{"formula": "OH-terminated amorphous HfO2 (6.7 OH nm⁻²)", "case": "reaction O-H* + HfCp(OMe)3 → O-Hf(C5H5)(OMe)2* + MeOH (HfCp(OMe)3 = (cyclopentadienyl)trimethoxohafnium) at a full inhibitor layer of butanethiol (bound by BuSH + OH* → C4H9S* + H2O; 3.3 per nm²), cell footprint 1.19 nm²", "xc": "r2SCAN+rVV10", "remark": "a surface atom is drawn up, over an unknown barrier; an unconfirmed saddle; one patch of a glass that a learned potential made", "Bader atomic charge of the H atom taking part in the reaction, at the transition state [e]": 0.62, "Bader atomic charge of the Hf atom taking part in the reaction, at the transition state [e]": 2.55}